Compound & Symmetry & Case & Theory & Remark & Result \\
\hline
orthorhombic (Pca2_1) HfO2(001) ferroelectric capacitor with Ti-terminated TiN(111) electrodes at zero bias & - & 8 cation planes thick, rock-salt TiN strained to fit the film, abrupt single-domain model, polarization counted from cubic fluorite, with 1/2 O removed and 1/2 N added for each outermost cation at its top interface, polarized toward the top interface & PBEsol on r²SCAN+rVV10 geometries & not checked against measurements; a band edge is near the Fermi level in r2SCAN+rVV10, so carriers may spill into the film & out-of-plane E-field in the film (negative if depolarizing) -3.3 MV/cm \\
monoclinic HfO2 & P21/c & Y on Hf's site next to interstitial F, charge -2, atom: F with 2 Hf at 2.18 to 2.26 Å, 7 O at 2.32 to 2.78 Å and 1 Y at 2.43 Å, part of the defect & HSE06 ΔSCF on r²SCAN geometries & such values missed their lab check, which had only other elements & F 1s core-level binding energy shift relative to substitutional F on the O site in charge state +1 -2.32 eV \\
Dy2O3 & Ia-3 & Se on O's site, with the pure elements as reservoirs & rev-vdW-DF2 with HSE06 band edges & the guest's 4f shell is frozen; not checked against measurements & defect formation enthalpy with the Fermi energy at midgap 4.95 eV; q minimizing the formation energy E_f(q) at EF = Eg/2 above the VBM 0.00 e \\
bare InP (110) substrate & - & N atom (in C2H6N; bonded to 2 C, and to P of the surface) of reacted Sn(NMe2)4 (split into C6H18N3Sn (on In) and C2H6N (on P)), θ = 0.68 nm⁻² & PBEsol ΔSCF on r²SCAN+rVV10 geometries & its lab check passed, but had no case like this; other products may be lower & N 1s core ionization energy (relative to the vacuum level of the surface with no adsorbate, calibrated using one experimental peak) 403.85 eV \\